First-principles data

At the AM05 level, FePd2Au in P4/mmm (spins up-up-down) shows a net magnetic moment μ of 0.30 μB/atom.

According to r²SCAN, Ca2ScAgS4 in P2/m (remark: doubtful: it includes the strain energy of another functional's geometry) has a heat of formation of -1.87 eV per atom.

At the optB88-vdW level, Mn2Fe5Zn in I4/mmm (remark: doubtful) shows a calculated energy band gap of 0.00 eV.

According to r2SCAN+D3(BJ), monoclinic MgO3Sn2 in C2/m ((001) biaxial strain, ε = -2%) has a hole conductivity effective mass (directional harmonic mean) of 0.898 m0, an E(ε) − E(0) of 7.782 meV/atom and a mean in-plane stress σ_∥ (positive = tensile) of -3.631 GPa.

At the r2SCAN+rVV10 level, rhombohedral ordered Cd0.75Hg0.25S0.5Se0.5 in R3m shows a calculated minimum vertical band gap of 0.554 eV.

At the MACE-MPA-0+D3(BJ) (machine-learned potential) level, monoclinic C7H8N4Te in P2_1 (remark: without LO-TO splitting) shows a maximum zone-center phonon frequency (no LO-TO splitting) of 3161 cm-1.

At the HSE level, orthorhombic CdGeMg2O4 in Pmm2 (in the CdSnMg2O4 lattice) shows a strong optical absorption onset E_onset at 10 μm⁻¹ of 2.386 eV, an optical reflectivity at a wavelength of 589 nm of 18.95 %, an optical constant n at 589 nm of 2.539, an extinction coefficient at 589 nm of 0.076, an optical constant n at 193 nm of 1.861 and an extinction coefficient at 193 nm of 0.544.

According to EAM (force field), orthorhombic AgAlCoCu in Pmmm (remark: doubtful: it relaxed to a cell whose proportions differ from the given one's by over 8%) has a K_0 of 129 GPa.

According to GGA-PBEsol, 2H-strontium nickelate ((11-20) biaxial strain, ε = +1.6%) (remark: doubtful) has an average electron effective mass of 1.27 m0.

At the N12 level, MgSn3Se3Te in Pmm2 shows an optical reflectivity at a wavelength of 589 nm of 56.53 %, an optical constant n at 589 nm of 4.663, an extinction coefficient at 589 nm of 3.292, an optical constant n at 193 nm of 1.436 and an extinction coefficient at 193 nm of 1.890.

At the SevenNet-l3i5 (machine-learned potential) level, orthorhombic HfIrNiSi2 in Cccm shows an atomic volume of 14.7 Å3/atom.

According to r²SCAN, tetragonal ZrO2 (zirconia) in P4_2/nmc (+2.25% [100]/[001] shear strain) has an E(ε) − E(0) of 0.535 meV/atom and a τ_shear of 0.666 GPa.

At the SevenNet-l3i5 (machine-learned potential) level, trigonal CdMgO6Zn4 in P3m1 shows an atomic volume of 13.1 Å3/atom.

At the SevenNet-l3i5 (machine-learned potential) level, tetragonal CaPb2Te3 in I4/mmm shows an elastic constant C44 of 11.11 GPa, a Voigt-Reuss-Hill Poisson ratio ν_VRH of 0.263, an isotropic aggregate V_P of 2.991 km/s, a polycrystalline shear wave velocity of 1.697 km/s and an elastic-constant Debye temperature T_D of 172.0 K.

At the PBEsol+D3(BJ) level, orthorhombic AsCaMgPSr in Cmc2_1 ((100) biaxial strain, ε = +2.4%) shows a hole conductivity effective mass (directional harmonic mean) of 0.393 m0.

According to r²SCAN, monoclinic Ce2GeIr in P2_1/m has a net magnetic moment μ of 0.21 μB/atom.